First-principles data

PBEsol on r2SCAN+rVV10 geometries run on freestanding (101)-oriented tetragonal HfO2 (P42/nmc) thin film with a thickness of 6 cation layers, indices referred to a 3.6 × 3.6 × 5.2 Å cell, clean surfaces, 1 Mg substituting for Hf and 1 O vacancy per 45 Å² surface cell, dopants in the top cation layer (remark: the same calculation in r2SCAN+rVV10 missed its lab check; includes the doped film's leaving its phase; includes the doped film's leaving its phase with the dopants in the middle) finished: segregation energy from the film's middle (negative if favorable) = -0.818 eV per Mg
HSE06 run on B-tantalum(V) oxide in No. 15, Cu substituting for Ta (CuTa) finished: nearest-neighbour distance d_NN of Cu (neighbour: O), charge +1 = 1.86 Å, magnitude of the Cu displacement from its lattice site for defect charge +1 = 0.49 Å, nearest-neighbour distance d_NN of Cu (neighbour: O), charge 0 = 1.86 Å, magnitude of the Cu displacement from its lattice site for defect charge 0 = 0.45 Å, nearest-neighbour distance d_NN of Cu (neighbour: O), charge -2 = 1.90 Å, magnitude of the Cu displacement from its lattice site for defect charge -2 = 0.13 Å
PBEsol ΔSCF on r2SCAN+rVV10 geometries run on pristine molybdenum (110) substrate, C atom (bonded to H and 2 C, and to Mo of the surface; C-C 1.44 to 1.46 Å, C-surface Mo 2.20 Å; one of 3 alike) of intact adsorbed PhSH, coverage 0.89 × 10¹⁴ cm⁻² (remark: not checked against measurements; at best metastable, as a reacted form is lower) finished: core-level C 1s binding-energy shift (relative to C bonded to H and 2 C in gaseous PhSH, 1.39 and 1.39 Å from its heavy neighbours, after adding the adsorbate-free surface's work function) = -1.52 eV
LDA run on rhombohedrally stacked H-MoTe2 bilayer (AbA/BcB from bottom to top), 1 GPa out-of-plane compression, bottom-to-top site notation, anions capitalized (remark: not checked against measurements) finished: interlayer distance between facing atomic planes = 3.200 Å, electrostatic potential difference (vacuum above minus vacuum below) = -84.8 mV, interlayer shear frequency ω_S in the rigid-layer model = 21.4 1/cm, out-of-plane rigid-layer mode frequency = 30.9 1/cm, splitting between the two highest valence bands at K = 105 meV, avg. ESP at upper-layer atoms minus avg. ESP at lower-layer atoms = -78.7 mV
HSE06 on r2SCAN+rVV10 geometries run on Hf0.5Zr0.5O2:Sr (Pca2₁, 6.25% cation-site substitution, 3.12% of O sites vacant for charge balance), zero external stress, single Hf15Zr15Sr2O62 SQS cell, concerted ferroelectric switching by O migration across the cation layers via Pbcm finished: theoretical band gap (at the transition state) = 5.01 eV
r²SCAN run on interstitial O in amorphous In-Ga-Zn oxide (In:Ga:Zn = 1:1:4), at a site where it rests at charge 0 as a peroxide ion, with O bonded to Zn at 2.00 Å, In at 2.23 Å, and O bonded to Zn at 1.97 Å, Zn at 1.98 Å, Fermi level at the conduction band minimum, against ½O2 (remark: a learned potential made the glass; not checked against measurements, and a related check on crystals missed; one site in one model) finished: formation energy in charge state 0 = 0.56 eV
PBEsol run on (-122) twin boundary in the monoclinic phase of HfO2 (remark: from thin grains and few k-points, so it can be tenths of an eV off; the two grains' band edges are offset, which narrows the gap) finished: highest filled level measured from the bulk valence band maximum = 0.01 eV, lowest empty level relative to the bulk CBM = 0.11 eV
r2SCAN+rVV10 run on compacted amorphous SiO2, one Xe atom, static structure, most stable location in one simulation box, center-to-nearest-atom distance in undisturbed glass: 2.41 Å, shortest contact: Xe···O 2.92 Å (remark: the glass is a bond-switching model) finished: highest harmonic vibrational wavenumber of the guest in the rigid glass = 130 1/cm, guest harm. vib. freq. (2nd highest, glass fixed) = 80 1/cm, 3rd highest harmonic eigenfrequency of the guest with the glass immobilised = 70 1/cm
r2SCAN+rVV10//rev-vdW-DF2 run on an adlayer of atomic B on Co(0001), 0.85 nm² cell (remark: not checked against measurements) finished: mean reaction energy per adsorbate for forming the adlayer from BH3(g) and H2(g), at 1.2 nm⁻² = -0.05 eV
HISS run on an O vacancy with added S near the interface of amorphous SiO2 on amorphous InGaZnO4 (model 2), 0.5 Å into the amorphous InGaZnO4 from interface 1 (remark: one site in one model; includes a wider rearrangement of the stack; not checked against measurements) finished: E_b(S) at constant q = +1 (vs. free S atom, E_b > 0 means bound) = 3.36 eV, E_b(S) at constant q = 0 (vs. free S atom, E_b > 0 means bound) = 5.28 eV, binding energy of S relative to a free S atom (positive if bound), Fermi level at the CBM of amorphous InGaZnO4 = 5.28 eV
r2SCAN-D4//ωB97X-D3(BJ) run on gas-phase reaction e + SbHF → SbF + H⁺ + 2e (remark: not checked against measurements) finished: thermodynamic threshold energy at 0 K = 16.14 eV
r2SCAN with spin–orbit coupling run on Sc3Cu4Ge4 in No. 71, r2SCAN-relaxed structure, a < b < c finished: Fermi velocity averaged over the Fermi surface = 5.92 ×10⁵ m/s
LAK + Boltzmann transport with a constant mean free path run on Rh2Sb in No. 62, r2SCAN-relaxed structure, b < a < c (remark: the same calculation in r2SCAN missed its lab check) finished: apparent carrier conc. n_Hall at 295 K (from magnitude of avg. R_H) = 1.75 ×10²² cm⁻³, Hall-effect mobility at 295 K per nm of carrier mean free path = 1.69 cm2/V·s
HSE06 on r2SCAN geometries run on amorphous InGaZnO4 with a low mass density of 4.75 g cm⁻³, O atom (neighbours Ga at 1.82 Å (which has 4 O), In at 2.14 Å (4 O), In at 2.15 Å (5 O); 2.72 Å from the defect) at an O vacancy (charge +1; the missing O was bonded to 1 In, 1 Ga and 1 Zn; nearest metals In at 1.7 Å, Zn at 1.9 Å, Ga at 2.7 Å, Zn at 2.9 Å and Zn at 3.6 Å) (remark: not checked against measurements; a learned potential made the glass; this form is never the stable one in HSE06) finished: ¹⁷O isotropic hfcc = -103 MHz, ¹⁷O hyperfine coupling A_xx (smallest-magnitude principal value) = -92.0 MHz, oxygen-17 principal hyperfine parameter A of intermediate magnitude = -92.0 MHz, largest-magnitude principal component of the oxygen-17 hyperfine interaction = -125 MHz
LDA run on TiO2 crystallized in the anatase phase, (112)-oriented film under -1% biaxial strain, space group C2/c, axes of the ideal anatase cell with a ≤ b, single domain, 0 K, constant strain (remark: the same calculation in r2SCAN+rVV10 missed its lab check) finished: lowest principal static k-value = 26.6, intermediate principal component of the diagonalized static dielectric tensor = 50.1, static dielectric constant ε_s (largest principal component) = 53.5
HSE06 ΔSCF run on polar-face SiO2/4H-SiC interface model 3, C atom (bonded to 4 Si at 1.88 to 2.02 Å; 2.0 Å from the defect's centre; 1.2 Å into the 4H-SiC from the interface at the Si face (0001) of 4H-SiC) at a Si dangling bond (backed by three C) (charge -1; 0.4 Å into the 4H-SiC from the interface at the Si face (0001) of 4H-SiC) in a stack (remark: atoms' shifts narrowly missed their lab check; one small model of the interface) finished: ΔBE(C 1s) vs. the interior average of defect-free 4H-SiC = -0.57 eV